## WNb3O8 (#65)
LDA results
remark: doubtful: it includes the strain energy of another functional's geometry
formation energy: -2.67 eV atom⁻¹

## Ga5PSb4 (#123)
PBE+D3 results
remark: doubtful: it includes the strain energy of another functional's geometry
formation energy: 0.16 eV atom⁻¹

## Mg2Zn3O5 (Imm2)
r²SCAN results
formation energy: -2.15 eV atom⁻¹

## MoTiN2 (#187)
PET-OMAD-S (machine-learned potential) results
formation energy: -1.24 eV atom⁻¹

## LuVO4 (P21)
WC results
remark: doubtful: it includes the strain energy of another functional's geometry
formation energy: -2.79 eV atom⁻¹

## Ti2ZrHfO8 (#82)
GGA-PBEsol results
remark: doubtful: it includes the strain energy of another functional's geometry
formation energy: -3.31 eV atom⁻¹

## NbZr2TaO8 (#115)
MACE-MPA-0 (machine-learned potential) results
formation energy: -2.99 eV atom⁻¹

## TaTiSiGe (#25)
PET-OMat-S (machine-learned potential) results
formation energy: -0.33 eV atom⁻¹

## SnTiBa2O6 (#123)
GGA-PBE results
formation energy: -2.63 eV atom⁻¹

## ZnCd4Se5 (#44)
GGA-PBE results
formation energy: -0.64 eV atom⁻¹

## AgYOSe (#160)
SevenNet-0 (machine-learned potential) results
formation energy: -1.63 eV atom⁻¹

## Cu3Fe (#123)
PET-OMat-S (machine-learned potential) results
remark: doubtful
formation energy: 0.20 eV atom⁻¹

## ReNbS4 (#187)
LDA results
formation energy: -0.87 eV atom⁻¹

## Nb2ZrC3 (#164)
revPBE results
remark: doubtful: it includes the strain energy of another functional's geometry
formation energy: -0.73 eV atom⁻¹

## HfSnSr2O6 (#123)
GGA-PBE results
formation energy: -2.76 eV atom⁻¹

## ZrAu2PbSe4 (#44)
MS2 results
remark: doubtful: it includes the strain energy of another functional's geometry
formation energy: -0.32 eV atom⁻¹